Calculated properties

tetragonal NH4InBr2 (space group P-4m2, tetragonal) was studied in r2SCAN+rVV10, where its heat of formation equals -0.62 eV per atom.